the aqueous cleavage of the Si-F bond of Si(SiH3)3-F (a cluster model of silicon after a halogen's etch) by water (3 further explicit waters, in pure water, associative path) was studied in ωB97M-V/SMD//B3LYP-D4 (remark: this method missed its lab check), where its gas-phase electronic part of the Gibbs energy barrier at 25 °C equals 83.8 kJ/mol, its continuum solvation part of the Gibbs energy barrier at 25 °C equals -55.3 kJ/mol, its zero-point part of the Gibbs energy barrier at 25 °C equals 1.3 kJ/mol, its thermal enthalpy part of the Gibbs energy barrier at 25 °C equals -3.5 kJ/mol and its entropic (-TΔS) part of the Gibbs energy barrier at 25 °C equals 51.7 kJ/mol.

the H2SO4-induced splitting of the Si–N bond in a water-solvated silicon nitride cluster (SiF3-N(SiH3)2) (associative mechanism, 3 additional explicit waters, preformed etchant complex at 1 mol/L) was studied in ωB97M-V/SMD//B3LYP-D4 (remark: this method missed its lab check; ωB97M-V's Si-N barriers are far below those from measured etch rates), where its gas-phase electronic part of the Gibbs energy barrier at 25 °C equals -52.3 kJ/mol, its continuum solvation part of the Gibbs energy barrier at 25 °C equals 46.4 kJ/mol, its zero-point part of the Gibbs energy barrier at 25 °C equals -1.9 kJ/mol, its thermal enthalpy part of the Gibbs energy barrier at 25 °C equals -1.2 kJ/mol and its entropic (-TΔS) part of the Gibbs energy barrier at 25 °C equals 60.5 kJ/mol.

the aqueous cleavage of the Ge-O bond of Ge(OH)3-OH by HCl (3 further explicit waters, etchant at 1 mol/L, its parts already together, associative path) was studied in ωB97M-V/SMD//B3LYP-D4 (remark: this method missed its lab check), where its gas-phase electronic part of the Gibbs energy barrier at 25 °C equals -117.3 kJ/mol, its continuum solvation part of the Gibbs energy barrier at 25 °C equals 76.5 kJ/mol, its zero-point part of the Gibbs energy barrier at 25 °C equals 12.8 kJ/mol, its thermal enthalpy part of the Gibbs energy barrier at 25 °C equals -1.5 kJ/mol and its entropic (-TΔS) part of the Gibbs energy barrier at 25 °C equals 54.6 kJ/mol.

acid hydrolysis of the P–O bond in PO(OH)2-OPO(OH)2 (a cluster model of phosphosilicate glass) by H3O⁺ in aqueous solution (microsolvated by 3 extra waters, 1 mol/L etchant, associative route) was studied in ωB97M-V/SMD//B3LYP-D4 (remark: this method missed its lab check; probably too high, as the hydronium must stay beside the bond), where its gas-phase electronic part of the Gibbs energy barrier at 25 °C equals 33.0 kJ/mol, its continuum solvation part of the Gibbs energy barrier at 25 °C equals 63.3 kJ/mol, its zero-point part of the Gibbs energy barrier at 25 °C equals -13.1 kJ/mol, its thermal enthalpy part of the Gibbs energy barrier at 25 °C equals 0.7 kJ/mol and its entropic (-TΔS) part of the Gibbs energy barrier at 25 °C equals -1.6 kJ/mol.

the aqueous cleavage of the Si-C bond of Si(OH)F2-CH2SiH3 (a cluster model of SiC or SiCO) by HF2⁻ (3 further explicit waters, etchant at 1 mol/L, associative path) was studied in ωB97M-V/SMD//B3LYP-D4 (remark: this method missed its lab check; B3LYP-D4 and ωB97M-V disagree, so the saddle may be misplaced), where its gas-phase electronic part of the Gibbs energy barrier at 25 °C equals 20.9 kJ/mol, its continuum solvation part of the Gibbs energy barrier at 25 °C equals 23.4 kJ/mol, its zero-point part of the Gibbs energy barrier at 25 °C equals 6.1 kJ/mol, its thermal enthalpy part of the Gibbs energy barrier at 25 °C equals -0.8 kJ/mol and its entropic (-TΔS) part of the Gibbs energy barrier at 25 °C equals 57.4 kJ/mol.

the silicon nitride wet-etch step in which water, aided by HF, cleaves the Si-N bond of the model cluster Si(NH2)3-NH2 in aqueous solution (microsolvated by 3 extra waters, 1 mol/L etchant, associative route) was studied in ωB97M-V/SMD//B3LYP-D4 (remark: this method missed its lab check; ωB97M-V's Si-N barriers are far below those from measured etch rates), where its gas-phase electronic part of the Gibbs energy barrier at 25 °C equals 160.0 kJ/mol, its continuum solvation part of the Gibbs energy barrier at 25 °C equals -89.7 kJ/mol, its zero-point part of the Gibbs energy barrier at 25 °C equals -7.4 kJ/mol, its thermal enthalpy part of the Gibbs energy barrier at 25 °C equals 1.7 kJ/mol and its entropic (-TΔS) part of the Gibbs energy barrier at 25 °C equals -4.4 kJ/mol.

the aqueous-phase water attack that cleaves the Si-C bond of a low-k carbon-doped oxide model (the Si(CH3)2(OH)-CH3 cluster) (3 further explicit waters, in pure water, dissociative path) was studied in ωB97M-V/SMD//B3LYP-D4 (remark: this method missed its lab check), where its gas-phase electronic part of the Gibbs energy barrier at 25 °C equals 165.4 kJ/mol, its continuum solvation part of the Gibbs energy barrier at 25 °C equals -2.3 kJ/mol, its zero-point part of the Gibbs energy barrier at 25 °C equals -3.0 kJ/mol, its thermal enthalpy part of the Gibbs energy barrier at 25 °C equals -2.8 kJ/mol and its entropic (-TΔS) part of the Gibbs energy barrier at 25 °C equals 48.4 kJ/mol.

F⁻-mediated splitting of GeCl3-OGeH3 (GeO2 model cluster) at its Ge–O bond under aqueous conditions (microsolvated by 3 extra waters, 1 mol/L etchant, associative route) was studied in ωB97M-V/SMD//B3LYP-D4 (remark: this method missed its lab check; rough, as its top isn't a saddle), where its gas-phase electronic part of the Gibbs energy barrier at 25 °C equals -15.6 kJ/mol, its continuum solvation part of the Gibbs energy barrier at 25 °C equals -10.6 kJ/mol, its zero-point part of the Gibbs energy barrier at 25 °C equals 10.3 kJ/mol, its thermal enthalpy part of the Gibbs energy barrier at 25 °C equals 0.2 kJ/mol and its entropic (-TΔS) part of the Gibbs energy barrier at 25 °C equals 57.2 kJ/mol.

Within ωB97M-V/SMD//B3LYP-D4, the aqueous cleavage of the Hf-O bond of Hf(OH)3-OY(OH)2(H2O) (a cluster model of doped or mixed HfO2) by HF (3 further explicit waters, etchant at 1 mol/L, a path on which the metal first binds the new group) (remark: this method missed its lab check; the metal has fewer neighbors than in many solids, so may react far more easily than its film; the metal may hold too few waters; ωB97M-V's barriers on metals are below measured ones; forms with a further bridge, which can be much lower, were left out) is found to have a gas-phase electronic part of the Gibbs energy barrier at 25 °C of 53.6 kJ/mol, a continuum solvation part of the Gibbs energy barrier at 25 °C of 7.2 kJ/mol, a zero-point part of the Gibbs energy barrier at 25 °C of 0.8 kJ/mol, a thermal enthalpy part of the Gibbs energy barrier at 25 °C of -1.5 kJ/mol and an entropic (-TΔS) part of the Gibbs energy barrier at 25 °C of 2.3 kJ/mol.

the aqueous cleavage of the Si-Sn bond of SiF3-SnH3 (a cluster model of SiGeSn) by water (3 further explicit waters, in pure water, associative path) was studied in ωB97M-V/SMD//B3LYP-D4 (remark: this method missed its lab check), where its gas-phase electronic part of the Gibbs energy barrier at 25 °C equals 84.9 kJ/mol, its continuum solvation part of the Gibbs energy barrier at 25 °C equals -80.2 kJ/mol, its zero-point part of the Gibbs energy barrier at 25 °C equals 3.6 kJ/mol, its thermal enthalpy part of the Gibbs energy barrier at 25 °C equals -2.3 kJ/mol and its entropic (-TΔS) part of the Gibbs energy barrier at 25 °C equals 49.2 kJ/mol.

the aqueous cleavage of the Si-H bond of Si(BH3⁻)(SiH3)(OH)-H (a cluster model of silicon with boron) by water (direct pathway with no adduct intermediate, in pure water, 3 extra water molecules treated explicitly) was studied in ωB97M-V/SMD//B3LYP-D4 (remark: this method missed its lab check), where its gas-phase electronic part of the Gibbs energy barrier at 25 °C equals 105.6 kJ/mol, its continuum solvation part of the Gibbs energy barrier at 25 °C equals 3.6 kJ/mol, its zero-point part of the Gibbs energy barrier at 25 °C equals -7.9 kJ/mol, its thermal enthalpy part of the Gibbs energy barrier at 25 °C equals -4.4 kJ/mol and its entropic (-TΔS) part of the Gibbs energy barrier at 25 °C equals 51.1 kJ/mol.

the aqueous-phase peracetic acid oxidation of the Ge-Si bond in a Ge(SiH3)(OH)2-SiH3 cluster representing SiGe (explicit solvation by 3 extra waters, 1 molar etchant, oxidation in more than one elementary step) was studied in ωB97M-V/SMD//B3LYP-D4 (remark: this method missed its lab check; ωB97M-V's barriers for Ge and SiGe are far above those from measured etch rates), where its gas-phase electronic part of the Gibbs energy barrier at 25 °C equals -7.6 kJ/mol, its continuum solvation part of the Gibbs energy barrier at 25 °C equals 16.5 kJ/mol, its zero-point part of the Gibbs energy barrier at 25 °C equals 6.8 kJ/mol, its thermal enthalpy part of the Gibbs energy barrier at 25 °C equals -3.2 kJ/mol and its entropic (-TΔS) part of the Gibbs energy barrier at 25 °C equals 61.8 kJ/mol.

Within ωB97M-V/SMD//B3LYP-D4, the aqueous cleavage of the Si-F bond of Si(OSiH3)3-F (a cluster model of fluorinated SiO2) by water (helped by NH4⁺) (3 further explicit waters, etchant at 1 mol/L, associative path) (remark: this method missed its lab check) is found to have a gas-phase electronic part of the Gibbs energy barrier at 25 °C of 8.3 kJ/mol, a continuum solvation part of the Gibbs energy barrier at 25 °C of -2.1 kJ/mol, a zero-point part of the Gibbs energy barrier at 25 °C of 11.1 kJ/mol, a thermal enthalpy part of the Gibbs energy barrier at 25 °C of -5.4 kJ/mol and an entropic (-TΔS) part of the Gibbs energy barrier at 25 °C of 68.9 kJ/mol.

Within ωB97M-V/SMD//B3LYP-D4, the aqueous cleavage of the Ti-N bond of Ti(OH)3-NHTi(OH)3 (a cluster model of the oxidised surface of a nitride of Ti) by HO2⁻ (keeping its O-O bond) (3 additional explicit waters, etchant concentration 1 mol/L, via initial coordination of the entering group to the metal) (remark: this method missed its lab check; a lower path may exist; the metal has fewer neighbors than in many solids, so may react far more easily than its film; the metal may hold too few waters; ωB97M-V's barriers on metals are below measured ones; forms with a further bridge, which can be much lower, were left out) is found to have a gas-phase electronic part of the Gibbs energy barrier at 25 °C of 24.1 kJ/mol, a continuum solvation part of the Gibbs energy barrier at 25 °C of 36.5 kJ/mol, a zero-point part of the Gibbs energy barrier at 25 °C of -19.2 kJ/mol, a thermal enthalpy part of the Gibbs energy barrier at 25 °C of 2.0 kJ/mol and an entropic (-TΔS) part of the Gibbs energy barrier at 25 °C of -4.7 kJ/mol.

Within ωB97M-V/SMD//B3LYP-D4, the wet-etch step in which aqueous H2O2 breaks the Ge-O bond of the GeO2 cluster model Ge(OH)2F-OGe(OH)3 while keeping its own O-O bond (microsolvated by 3 extra waters, 1 mol/L etchant, associative route) (remark: this method missed its lab check) is found to have a gas-phase electronic part of the Gibbs energy barrier at 25 °C of -77.6 kJ/mol, a continuum solvation part of the Gibbs energy barrier at 25 °C of 40.7 kJ/mol, a zero-point part of the Gibbs energy barrier at 25 °C of 11.1 kJ/mol, a thermal enthalpy part of the Gibbs energy barrier at 25 °C of -5.5 kJ/mol and an entropic (-TΔS) part of the Gibbs energy barrier at 25 °C of 68.4 kJ/mol.

the aqueous reaction of water with the GeO2 model cluster Ge(OH)3-OGe(OH)3 that breaks the Ge–O bond (+3 explicit H2O, pure H2O, associative) was studied in ωB97M-V/SMD//B3LYP-D4 (remark: this method missed its lab check), where its gas-phase electronic part of the Gibbs energy barrier at 25 °C equals -61.1 kJ/mol, its continuum solvation part of the Gibbs energy barrier at 25 °C equals 37.4 kJ/mol, its zero-point part of the Gibbs energy barrier at 25 °C equals 16.7 kJ/mol, its thermal enthalpy part of the Gibbs energy barrier at 25 °C equals -7.5 kJ/mol and its entropic (-TΔS) part of the Gibbs energy barrier at 25 °C equals 63.6 kJ/mol.

aqueous Si–H hydrolysis on silicon with H3PO4 as promoter (cluster model: Si(SiH3)3-H) (1 M etchant, +3 explicit H2O, direct reaction, no adduct formed) was studied in ωB97M-V/SMD//B3LYP-D4 (remark: this method missed its lab check), where its gas-phase electronic part of the Gibbs energy barrier at 25 °C equals 86.6 kJ/mol, its continuum solvation part of the Gibbs energy barrier at 25 °C equals 7.2 kJ/mol, its zero-point part of the Gibbs energy barrier at 25 °C equals -4.0 kJ/mol, its thermal enthalpy part of the Gibbs energy barrier at 25 °C equals -2.0 kJ/mol and its entropic (-TΔS) part of the Gibbs energy barrier at 25 °C equals 60.5 kJ/mol.

Within ωB97M-V/SMD//B3LYP-D4, the aqueous cleavage of the Ge-H bond of GeH(GeH3)2-H (a cluster model of germanium) by F⁻ (2 further explicit waters, etchant at 1 mol/L, direct path with no adduct) (remark: this method missed its lab check; ωB97M-V's barriers for Ge and SiGe are far above those from measured etch rates) is found to have a gas-phase electronic part of the Gibbs energy barrier at 25 °C of 60.8 kJ/mol, a continuum solvation part of the Gibbs energy barrier at 25 °C of 58.7 kJ/mol, a zero-point part of the Gibbs energy barrier at 25 °C of -3.1 kJ/mol, a thermal enthalpy part of the Gibbs energy barrier at 25 °C of 0.7 kJ/mol and an entropic (-TΔS) part of the Gibbs energy barrier at 25 °C of 48.2 kJ/mol.

Within ωB97M-V/SMD//B3LYP-D4, the aqueous oxidation of the Ga-As bond of GaCl2(H2O)-AsH2 (a cluster model of GaAs) by H2O2 (3 further explicit waters, etchant at 1 mol/L, multistep oxidation) (remark: this method missed its lab check; B3LYP-D4 and ωB97M-V disagree, so the saddle may be misplaced; probably too high, as this functional overestimates saddles with a long O-O bond; the metal has fewer neighbors than in many solids, so may react far more easily than its film; the metal may hold too few waters; ωB97M-V's barriers on metals are below measured ones) is found to have a gas-phase electronic part of the Gibbs energy barrier at 25 °C of -24.3 kJ/mol, a continuum solvation part of the Gibbs energy barrier at 25 °C of 76.6 kJ/mol, a zero-point part of the Gibbs energy barrier at 25 °C of -0.8 kJ/mol, a thermal enthalpy part of the Gibbs energy barrier at 25 °C of -0.6 kJ/mol and an entropic (-TΔS) part of the Gibbs energy barrier at 25 °C of 55.4 kJ/mol.

the Sn–O cleavage reaction Sn(OH)3–OSi(OH)3 + HF + H3O⁺ in water (tin silicate cluster model) (3 extra explicit H2O, [preassociated etchant] = 1 M, via initial coordination of the entering group to the metal) was studied in ωB97M-V/SMD//B3LYP-D4 (remark: this method missed its lab check; the metal has fewer neighbors than in many solids, so may react far more easily than its film; the metal may hold too few waters; ωB97M-V's barriers on metals are below measured ones; forms with a further bridge, which can be much lower, were left out), where its gas-phase electronic part of the Gibbs energy barrier at 25 °C equals 121.2 kJ/mol, its continuum solvation part of the Gibbs energy barrier at 25 °C equals -56.0 kJ/mol, its zero-point part of the Gibbs energy barrier at 25 °C equals 1.6 kJ/mol, its thermal enthalpy part of the Gibbs energy barrier at 25 °C equals -4.6 kJ/mol and its entropic (-TΔS) part of the Gibbs energy barrier at 25 °C equals 9.0 kJ/mol.

the aqueous cleavage of the Si-Ge bond of SiH2(OH)-Ge(SiH3)3 (a cluster model of SiGe) by F⁻ (3 further explicit waters, etchant at 1 mol/L, associative path) was studied in ωB97M-V/SMD//B3LYP-D4 (remark: this method missed its lab check; ωB97M-V's barriers for Ge and SiGe are far above those from measured etch rates), where its gas-phase electronic part of the Gibbs energy barrier at 25 °C equals -123.0 kJ/mol, its continuum solvation part of the Gibbs energy barrier at 25 °C equals 95.1 kJ/mol, its zero-point part of the Gibbs energy barrier at 25 °C equals 11.8 kJ/mol, its thermal enthalpy part of the Gibbs energy barrier at 25 °C equals -2.7 kJ/mol and its entropic (-TΔS) part of the Gibbs energy barrier at 25 °C equals 62.7 kJ/mol.

Within ωB97M-V/SMD//B3LYP-D4, the cleavage of the Si–Sn bond by aqueous HF2⁻ in the SiH3-SnH3 cluster model of SiGeSn (microsolvated by 3 extra waters, 1 mol/L etchant, associative route) (remark: this method missed its lab check) is found to have a gas-phase electronic part of the Gibbs energy barrier at 25 °C of -51.1 kJ/mol, a continuum solvation part of the Gibbs energy barrier at 25 °C of 59.9 kJ/mol, a zero-point part of the Gibbs energy barrier at 25 °C of 7.7 kJ/mol, a thermal enthalpy part of the Gibbs energy barrier at 25 °C of 1.4 kJ/mol and an entropic (-TΔS) part of the Gibbs energy barrier at 25 °C of 42.0 kJ/mol.

Within ωB97M-V/SMD//B3LYP-D4, the reaction of HF2⁻ with the cyclic SiF2O(SiH2O) cluster in water (strained SiO2 model, breaking the Si–O bond of SiF2-O) (microsolvated by 3 extra waters, 1 mol/L etchant, associative route) (remark: this method missed its lab check) is found to have a gas-phase electronic part of the Gibbs energy barrier at 25 °C of 103.0 kJ/mol, a continuum solvation part of the Gibbs energy barrier at 25 °C of -69.4 kJ/mol, a zero-point part of the Gibbs energy barrier at 25 °C of -3.2 kJ/mol, a thermal enthalpy part of the Gibbs energy barrier at 25 °C of -3.5 kJ/mol and an entropic (-TΔS) part of the Gibbs energy barrier at 25 °C of 8.4 kJ/mol.

Within ωB97M-V/SMD//B3LYP-D4, the cleavage of the Ga–P bond by aqueous OH⁻ in the Ga(OH)2(H2O)-PH2 cluster model of GaP (1 M etchant, +2 explicit H2O, hydrolytic cleavage) (remark: this method missed its lab check; the metal has fewer neighbors than in many solids, so may react far more easily than its film; the metal may hold too few waters; ωB97M-V's barriers on metals are below measured ones) is found to have a gas-phase electronic part of the Gibbs energy barrier at 25 °C of 104.4 kJ/mol, a continuum solvation part of the Gibbs energy barrier at 25 °C of -8.1 kJ/mol, a zero-point part of the Gibbs energy barrier at 25 °C of -4.2 kJ/mol, a thermal enthalpy part of the Gibbs energy barrier at 25 °C of -1.4 kJ/mol and an entropic (-TΔS) part of the Gibbs energy barrier at 25 °C of 3.5 kJ/mol.